HISS run on BaRuIrAs2 (space group I-4m2) finished: calculated band gap = 0.00 eV
r2SCAN run on WC-type BRu, ε_biax = +1.2% in the (11-20) plane finished: lattice constant a = 2.877 Å, lattice constant c = 2.879 Å, density = 9.088 g/cm³, mean distance to the nearest neighbour = 2.189 Å, shortest distance from Ru to its first shell of neighbours = 2.189 Å, longest distance from Ru to its first shell of neighbours = 2.200 Å [experimental value: unstrained BRu (WC type, P-6m2): a = 2.852, c = 2.855 Å]
AM05 run on HgP2 (space group Pna21) finished: calculated band gap = 1.25 eV
PBEsol run on Cs2Se (space group Fdd2) finished: static dielectric constant = 8.7
vdW-DF run on SiSnZn5 (space group P4/mmm) finished: volume = 18.7 Å³/atom
r2SCAN run on ordered Sr0.5Ca0.5O (space group R-3m) finished: elastic Debye temperature = 528.4 K
r2SCAN+rVV10 run on In2BAlSb2P2 (space group P1) finished: hole mass (harmonic mean over directions) = 0.141 m_e
PBEsol run on C2VW2 (space group Immm) finished: lowest optical phonon at the zone centre (negative if imaginary) = 144.7 cm⁻¹